DFT results

Q: What does GGA-PBE give for NaNCO (R3m, no. 160) (-1% biaxial strain in the (0001) plane)?
A: The m_e* is 0.64 m_e.